[r2SCAN+rVV10] Ag1 Te2 Tm1 (space group #156): energy of formation = -1.01 eV/atom
[r2SCAN] H6 Mg1 Pt1 (space group #225): energy of formation = -0.10 eV/atom
[r2SCAN] C1 Ca1 Y2 (space group #194): energy of formation = -0.27 eV/atom
[r2SCAN] Cl4 Mg2 Te2 W1 (space group #160): energy of formation = -1.46 eV/atom
[r2SCAN] Ce2 Gd1 Si6 (space group #191): energy of formation = -0.64 eV/atom
[r2SCAN+rVV10] Au1 Cl6 Cu1 K2 (space group #2): energy of formation = -1.32 eV/atom
[r2SCAN] Ga5 Ir4 Li9 (space group #164): energy of formation = -0.45 eV/atom
[HSE06] lithium lanthanum orthosilicate (LiLaSiO4) (space group #82): energy of formation = -3.07 eV/atom
[r2SCAN+rVV10] K2 O8 P2 Zr1 (space group #147): energy of formation = -2.85 eV/atom
[r2SCAN+rVV10] Eu1 Pb3 (space group #221): energy of formation = -0.51 eV/atom; vs lab value: formation enthalpy = -41.94 kcal/mol (AuCu3 type, 298 K, DTA)
[LDA] As5 Mg6 Se5 Zr4 (space group #164): energy of formation = -1.17 eV/atom
[r2SCAN] Ta2MoOs (space group Fm-3m): energy of formation = -0.45 eV/atom
[r2SCAN+U] Ba2OsMoO6 (space group Fm-3m): energy of formation = -2.39 eV/atom
[r2SCAN+rVV10] Cs2 I6 Tc1 (space group #164): energy of formation = -0.96 eV/atom
[r2SCAN] Mn1 Na2 Sn1 (space group #191): energy of formation = 0.13 eV/atom
[r2SCAN] stannite Cu2CdSiTe4 (space group I-42m): energy of formation = -0.23 eV/atom
[r2SCAN+U] Au1 Cr1 F6 K2 (space group #164): energy of formation = -2.49 eV/atom
[r2SCAN+U] Cr1 Cu3 F12 (space group #11): energy of formation = -2.01 eV/atom
[r2SCAN+rVV10] As1 Te2 Th1 Y1 (space group #160): energy of formation = -1.49 eV/atom
[r2SCAN] CsCu3OTe (space group P3m1): energy of formation = -0.53 eV/atom
[r2SCAN] Ce1 Mn1 Ru2 Si2 (space group #65): energy of formation = -0.65 eV/atom
[r2SCAN+rVV10] Al(SeO3)Br·6H2O (space group #146): energy of formation = -1.22 eV/atom
[r2SCAN] As2 K1 Sn2 (space group #194): energy of formation = -0.35 eV/atom
[PBE+U] cubic TlMnCl3 (space group Pm-3m): energy of formation = -1.46 eV/atom
[r2SCAN] Ir3 Li1 (space group #194): energy of formation = 0.03 eV/atom
[r2SCAN+D3] zincblende copper iodide: energy of formation = -0.15 eV/atom; vs lab value: formation enthalpy = -67.8 kJ/mol (298 K)
[r2SCAN] Cd1 Li4 O3 (space group #166): energy of formation = -1.80 eV/atom
[PBE] Ta2Mo3B4 (space group Pmmn), no spin: energy of formation = -0.58 eV/atom
[r2SCAN+rVV10] Cr1 Cs4 Os1 P4 (space group #12): energy of formation = -0.48 eV/atom
[r2SCANh] As2 O7 Sn1 (space group #14): energy of formation = -1.43 eV/atom
[HSE06] InAlN2 (space group I-42d): energy of formation = -0.68 eV/atom
[r2SCAN+rVV10] Ca3 Cu2 I2 O4 (space group #139): energy of formation = -2.01 eV/atom